DFT results

Crystal; Symmetry; Theory; Remark; Heat of formation [eV per atom]
orthorhombic Mg₂SnTiO₆; Pmm2, #25; DFT (PBEsol); -; -2.29
hexagonal NaLiSe₂; P6₃/mmc, #194; DFT (PBEsol); -; -0.81
monoclinic AlBNAs; Cm, #8; DFT (r2SCAN); doubtful: it includes the strain energy of another functional's geometry; -0.38
Zr3Si4C3Ge4; R3m; DFT (PBEsol); doubtful: it includes the strain energy of another functional's geometry; 0.17
Mg2Co3Ni3C2; Pmmm; DFT (r2SCAN); -; -0.06
monoclinic ZrTaSi₂; P2₁/m, #11; LAK; doubtful: it includes the strain energy of another functional's geometry; -0.61
rhombohedral Cd₃Zn₂S₄Se; R3m, #160; DFT (r2SCAN); doubtful: it includes the strain energy of another functional's geometry; -0.80
monoclinic Pb₂Ge₂Se₃Te₃; Cm, #8; PET-OMat-S (machine-learned potential); -; -0.15